First-principles data

gaseous Hhfac, name: hexafluoroacetylacetone (enol) by G0W0@ωB97X-D3(BJ)//ωB97X-D3(BJ) (remark: not checked against measurements) => binding energy of occupied level 15 counted down from the HOMO, degenerate levels counted once 20.9 eV, binding energy of occupied level 16 counted down from the HOMO, degenerate levels counted once 22.0 eV, binding energy of occupied level 17 counted down from the HOMO, degenerate levels counted once 22.7 eV, binding energy of occupied level 18 counted down from the HOMO, degenerate levels counted once 24.4 eV, binding energy of occupied level 19 counted down from the HOMO, degenerate levels counted once 25.3 eV, binding energy of occupied level 20 counted down from the HOMO, degenerate levels counted once 26.6 eV